DFT results

Task: estimate the PBEsol+DMFT result for Ge$_{\mathrm{In}}$ in wolframite-type indium vanadate (1/4 substitution).
Answer: largest persistent d-electron local moment in the paramagnet 1.021 Bohr magnetons and highest instantaneous on-site magnetic moment of the d electrons 1.595 Bohr magnetons

Q: What does PBEsol+DMFT give for In$_{\mathrm{Sn}}$ in Ni3Sn-type Mn$_{3}$Sn (1/6 substitution) (remark: doubtful: the result may owe much to the strain of another method's geometry)?
A: The largest persistent d-electron local moment in the paramagnet is 3.338 Bohr magnetons and the highest instantaneous on-site magnetic moment of the d electrons is 3.535 Bohr magnetons.

Task: estimate the PBEsol+DMFT result for AgCuPd$_{4}$ (No. 2).
Answer: largest persistent d-electron local moment in the paramagnet 0.078 Bohr magnetons, highest instantaneous on-site magnetic moment of the d electrons 0.640 Bohr magnetons and quasiparticle mass enhancement 1/Z 1.107

Task: estimate the PBEsol+DMFT result for Fe2CoPt (I-4m2).
Answer: largest persistent d-electron local moment in the paramagnet 2.087 Bohr magnetons and highest instantaneous on-site magnetic moment of the d electrons 2.537 Bohr magnetons

Q: What does PBEsol+DMFT give for Ti$_{\mathrm{Zr}}$ (next to 6 S) in S$_{7}$Se$_{3}$Sn$_{3}$Zr$_{2}$ (No. 1) (1/4 substitution)?
A: The largest persistent d-electron local moment in the paramagnet is 0.000 Bohr magnetons and the highest instantaneous on-site magnetic moment of the d electrons is 1.380 Bohr magnetons.

Q: What does PBEsol+DMFT give for the (010) surface of Ta5Mo (Cmmm) (6.9 Å film)?
A: The largest persistent d-electron local moment in the paramagnet is 0.116 Bohr magnetons, the highest instantaneous on-site magnetic moment of the d electrons is 1.713 Bohr magnetons and the quasiparticle mass enhancement 1/Z is 1.017.

Task: estimate the PBEsol+DMFT result for a neutral Au-on-Ni antisite in MgNiAu6 (P4/mmm) (32-atom cell).
Answer: largest persistent d-electron local moment in the paramagnet 0.565 Bohr magnetons and highest instantaneous on-site magnetic moment of the d electrons 1.004 Bohr magnetons

Q: What does PBEsol+DMFT give for the (100) surface of NbPt (Pmma) (4.6 Å film)?
A: The largest persistent d-electron local moment in the paramagnet is 0.276 Bohr magnetons, the highest instantaneous on-site magnetic moment of the d electrons is 1.771 Bohr magnetons and the quasiparticle mass enhancement 1/Z is 1.161.

Q: What does PBEsol+DMFT give for AsFe$_{2}$Ni (No. 82)?
A: The largest persistent d-electron local moment in the paramagnet is 1.968 Bohr magnetons and the highest instantaneous on-site magnetic moment of the d electrons is 2.430 Bohr magnetons.

Task: estimate the PBEsol+DMFT result for PtV$_{2}$ (001) (No. 139) (11.8 Å thick film).
Answer: largest persistent d-electron local moment in the paramagnet 1.253 Bohr magnetons, highest instantaneous on-site magnetic moment of the d electrons 2.351 Bohr magnetons and quasiparticle mass enhancement 1/Z 1.811

Q: What does PBEsol+DMFT give for a (001) film of CoRh$_{2}$Te$_{4}$ (approximately 12 Å thick, indexed in the ordered unit cell, with S on the outermost Te sites)?
A: The largest persistent d-electron local moment in the paramagnet is 0.309 Bohr magnetons, the highest instantaneous on-site magnetic moment of the d electrons is 1.401 Bohr magnetons and the quasiparticle mass enhancement 1/Z is 1.265.

Q: What does PBEsol+DMFT give for Mn$_{\mathrm{Fe}}$ in FeIrTi$_{2}$ (No. 123) (1/8 substitution)?
A: The largest persistent d-electron local moment in the paramagnet is 0.703 Bohr magnetons and the highest instantaneous on-site magnetic moment of the d electrons is 1.797 Bohr magnetons.

Q: What does PBEsol+DMFT give for Co$_{8}$MoNbW$_{2}$ (No. 115)?
A: The largest persistent d-electron local moment in the paramagnet is 0.359 Bohr magnetons and the highest instantaneous on-site magnetic moment of the d electrons is 1.793 Bohr magnetons.

Q: What does PBEsol+DMFT give for Ni$_{7}$Sc (No. 187)?
A: The largest persistent d-electron local moment in the paramagnet is 0.229 Bohr magnetons and the highest instantaneous on-site magnetic moment of the d electrons is 1.039 Bohr magnetons.

Q: What does PBEsol+DMFT give for a neutral Co-on-Cr antisite in CrCo7 (Fm-3m) (32-atom cell)?
A: The largest persistent d-electron local moment in the paramagnet is 0.909 Bohr magnetons and the highest instantaneous on-site magnetic moment of the d electrons is 2.165 Bohr magnetons.

Q: What does PBEsol+DMFT give for Ga$_{\mathrm{Sn}}$ in LaRhSn (No. 157) (1/9 substitution)?
A: The largest persistent d-electron local moment in the paramagnet is 0.052 Bohr magnetons and the highest instantaneous on-site magnetic moment of the d electrons is 1.178 Bohr magnetons.

Task: estimate the PBEsol+DMFT result for neutral v$_{\mathrm{Mn}}$ in beta-manganese dioxide (cell size N$_{atoms}$ = 24).
Answer: largest persistent d-electron local moment in the paramagnet 2.794 Bohr magnetons and highest instantaneous on-site magnetic moment of the d electrons 3.042 Bohr magnetons

Q: What does PBEsol+DMFT give for CrMn$_{2}$Si (No. 225)?
A: The largest persistent d-electron local moment in the paramagnet is 0.266 Bohr magnetons, the highest instantaneous on-site magnetic moment of the d electrons is 1.879 Bohr magnetons and the quasiparticle mass enhancement 1/Z is 1.373.

Q: What does PBEsol+DMFT give for Nb$_{2}$Si$_{6}$Ta (No. 21)?
A: The largest persistent d-electron local moment in the paramagnet is 0.058 Bohr magnetons, the highest instantaneous on-site magnetic moment of the d electrons is 1.710 Bohr magnetons and the quasiparticle mass enhancement 1/Z is 1.043.

Q: What does PBEsol+DMFT give for the (100) surface of triclinic CuWO4 (P-1) (4.6 Å film) (remark: not the ground state)?
A: The largest persistent d-electron local moment in the paramagnet is 0.335 Bohr magnetons and the highest instantaneous on-site magnetic moment of the d electrons is 0.664 Bohr magnetons.

Q: What does PBEsol+DMFT give for MoS$_{3}$TeV (No. 187)?
A: The largest persistent d-electron local moment in the paramagnet is 0.549 Bohr magnetons and the highest instantaneous on-site magnetic moment of the d electrons is 1.832 Bohr magnetons.

Task: estimate the PBEsol+DMFT result for CuNi$_{2}$ (No. 141).
Answer: largest persistent d-electron local moment in the paramagnet 0.308 Bohr magnetons, highest instantaneous on-site magnetic moment of the d electrons 1.019 Bohr magnetons and quasiparticle mass enhancement 1/Z 2.226

Task: estimate the PBEsol+DMFT result for a neutral Ni vacancy (next to 2 In, 6 Ni and 3 Sb) in Ni6In2BiSb (P-6m2) (30-atom cell).
Answer: largest persistent d-electron local moment in the paramagnet 0.096 Bohr magnetons and highest instantaneous on-site magnetic moment of the d electrons 0.987 Bohr magnetons

Q: What does PBEsol+DMFT give for Ti$_{\mathrm{Mn}}$ in MnB (manganese monoboride) (No. 141) (1/16 substitution)?
A: The largest persistent d-electron local moment in the paramagnet is 1.386 Bohr magnetons and the highest instantaneous on-site magnetic moment of the d electrons is 2.291 Bohr magnetons.